Computed values

With r2SCAN, we obtain for MgIrO4 (Pnc2) an Ir 5d contribution to N(E_F) in states per eV per Ir atom of 0.24 and an O 2p contribution to N(E_F) in states per eV per O atom of 0.095.

With r2SCAN, we obtain for Hf2ZrIn3 (Cmmm) a Hf 5d contribution to N(E_F) in states per eV per Hf atom of 0.88, a Zr 4d contribution to N(E_F) in states per eV per Zr atom of 0.85, an In 5s contribution to N(E_F) in states per eV per In atom of 0.024 and an In 5p contribution to N(E_F) in states per eV per In atom of 0.16.

Calculations on cubic UCo₂ (Fd-3m) with r2SCAN yield a U 6d contribution to N(E_F) in states per eV per U atom of 0.22, a U 5f contribution to N(E_F) in states per eV per U atom of 1.01 and a Co 3d contribution to N(E_F) in states per eV per Co atom of 0.50.

With r2SCAN, we obtain for rhombohedral CuNiSeS (R3m) a Cu 3d contribution to N(E_F) in states per eV per Cu atom of 0.42, a Ni 3d contribution to N(E_F) in states per eV per Ni atom of 1.01, a Se 4p contribution to N(E_F) in states per eV per Se atom of 0.59 and a S 3p contribution to N(E_F) in states per eV per S atom of 0.61.

With r2SCAN, we obtain for orthorhombic V₃Cr₃Mn₂ (Pmmm) a V 3d contribution to N(E_F) in states per eV per V atom of 0.62, a Cr 3d contribution to N(E_F) in states per eV per Cr atom of 0.23 and a Mn 3d contribution to N(E_F) in states per eV per Mn atom of 0.28.

With r2SCAN, we obtain for cubic AgSe₂ (Pa-3) an Ag 4d contribution to N(E_F) in states per eV per Ag atom of 0.26 and a Se 4p contribution to N(E_F) in states per eV per Se atom of 0.58.

With r2SCAN, we obtain for monoclinic Sc₃BiPO (P2₁/m) a Sc 3d contribution to N(E_F) in states per eV per Sc atom of 0.76, a Bi 6s contribution to N(E_F) in states per eV per Bi atom of 0.005, a Bi 6p contribution to N(E_F) in states per eV per Bi atom of 0.18, a P 3p contribution to N(E_F) in states per eV per P atom of 0.049 and an O 2p contribution to N(E_F) in states per eV per O atom of 0.043.

Calculations on hexagonal GdRh₅ (P6/mmm) with r2SCAN yield a Gd 5d contribution to N(E_F) in states per eV per Gd atom of 0.31, a Gd 4f contribution to N(E_F) in states per eV per Gd atom of 0.034 and a Rh 4d contribution to N(E_F) in states per eV per Rh atom of 1.21.

With r2SCAN, we obtain for tetragonal Sc₅Co₄Zn (P4/mmm) a Sc 3d contribution to N(E_F) in states per eV per Sc atom of 0.39, a Co 3d contribution to N(E_F) in states per eV per Co atom of 0.15 and a Zn 3d contribution to N(E_F) in states per eV per Zn atom of 0.013.

With r2SCAN, we obtain for orthorhombic Sr₂Rh₅Si₄ (Fmmm) a Sr 4d contribution to N(E_F) in states per eV per Sr atom of 0.36, a Rh 4d contribution to N(E_F) in states per eV per Rh atom of 0.43 and a Si 3p contribution to N(E_F) in states per eV per Si atom of 0.37.

With r2SCAN, we obtain for tetragonal TiNbPd₂ (P4/mmm) a Ti 3d contribution to N(E_F) in states per eV per Ti atom of 1.35, a Nb 4d contribution to N(E_F) in states per eV per Nb atom of 1.62 and a Pd 4d contribution to N(E_F) in states per eV per Pd atom of 0.35.

Calculations on hexagonal ThAuSi (P-6m2) with r2SCAN yield a Th 6d contribution to N(E_F) in states per eV per Th atom of 1.52, a Th 5f contribution to N(E_F) in states per eV per Th atom of 0.24, an Au 5d contribution to N(E_F) in states per eV per Au atom of 0.13 and a Si 3p contribution to N(E_F) in states per eV per Si atom of 0.15.

With r2SCAN, we obtain for Ca2AuGe (P4/mmm) a Ca 3d contribution to N(E_F) in states per eV per Ca atom of 0.23, an Au 5d contribution to N(E_F) in states per eV per Au atom of 0.055, a Ge 4s contribution to N(E_F) in states per eV per Ge atom of 0.031 and a Ge 4p contribution to N(E_F) in states per eV per Ge atom of 0.68.

With r2SCAN, we obtain for orthorhombic Y₂FeCo₂ (Immm) an Y 4d contribution to N(E_F) in states per eV per Y atom of 0.64, a Fe 3d contribution to N(E_F) in states per eV per Fe atom of 0.52 and a Co 3d contribution to N(E_F) in states per eV per Co atom of 0.47.

With r2SCAN, we obtain for Ca8Au2Al (C2/m) a Ca 3d contribution to N(E_F) in states per eV per Ca atom of 0.47, an Au 5d contribution to N(E_F) in states per eV per Au atom of 0.027 and an Al 3p contribution to N(E_F) in states per eV per Al atom of 0.73.

Calculations on rhombohedral Ca₂LaMg₂In₂ (R-3m) with r2SCAN yield a Ca 3d contribution to N(E_F) in states per eV per Ca atom of 0.48, a La 5d contribution to N(E_F) in states per eV per La atom of 0.99, a La 4f contribution to N(E_F) in states per eV per La atom of 0.052, an In 5s contribution to N(E_F) in states per eV per In atom of 0.007 and an In 5p contribution to N(E_F) in states per eV per In atom of 0.27.